DFT results

According to r2SCAN+rVV10, a substrate-free ZrO2 film with a thickness of 6 cation layers, cut parallel to the (100) plane of the polar Pca21 crystal (polarization along c, NH substituted for O on both surfaces, 1 per surface per 26 Å² cell) (remark: not checked against measurements) has an average bond length of surface NH bridging 2 metal atoms of 2.12 Å, a mean Bader charge qB of surface NH species shared by 2 metal centres of -1.17 e, a mean cation–O bond length for 2-coordinate O at the surface of 2.01 Å, an average q_Bader of surface O bound to 2 cations of -1.28 e, a mean cation–O bond length for 3-coordinate O at the surface of 2.09 Å and an average q_Bader of surface O bound to 3 cations of -1.32 e.

According to r2SCAN+rVV10, a slab model of the tetragonal HfO2 (001) surface (P42/nmc, free-standing, 6 cation layers) (hkl in the 3.6 × 3.6 × 5.2 Å cell setting, NH-for-O substitution at 1 per 25 Å² on each face) (remark: not checked against measurements; it may have no barrier to the lower form; only metastable) has an average bond length of surface NH bridging 2 metal atoms of 2.11 Å, a mean Bader charge qB of surface NH species shared by 2 metal centres of -1.17 e, a mean cation–O bond length for 2-coordinate O at the surface of 2.00 Å, an average q_Bader of surface O bound to 2 cations of -1.27 e, a mean cation–O bond length for 4-coordinate O at the surface of 2.22 Å and an average q_Bader of surface O bound to 4 cations of -1.33 e.